DFT results

With DFT-LDA, we obtain for a 2D form of WS2 (parallel-stacked bilayer, S on top of W) (remark: doubtful) an electron affinity χ of 3.82 eV. Calculations on a sheet of MoSe2 (two layers, parallel, Se over Se) with HSE06@PBE yield an electron affinity χ of 3.54 eV. With PBE+D3(BJ), we obtain for a 2D form of MoSeTe (parallel-stacked bilayer, Te on top of Mo) (remark: doubtful) an electron affinity χ of 4.75 eV. With rev-vdW-DF2, we obtain for a sheet of MoS2 an electron affinity χ of 4.34 eV.